hydrogen interstitial in a-InGaZnO4 (realization no. 6 of the 168-atom cell, electron chemical potential at the CBM, atomic reference ½H2) was studied in HSE06 (remark: a learned potential made the glass; not checked against measurements), where its min. E_f over sites (charge state +1) equals -1.02 eV, its ΔEf(q = -1) at the lowest-energy site, with q = -1 limited to the hydride equals 0.88 eV and its formation energy of a hydroxyl with two nearby trapped electrons at the most stable site in charge state -1 equals 0.57 eV.
interstitial H in amorphous In-Zn oxide (In:Zn = 5:1) (174-atom sample no. 6, Fermi level at the conduction band minimum, against ½H2) was studied in HISS (remark: a learned potential made the glass; not checked against measurements), where its min. E_f over sites (charge state +1) equals -1.31 eV and its ΔEf(q = -1) at the lowest-energy site, with q = -1 limited to the hydride equals 0.49 eV.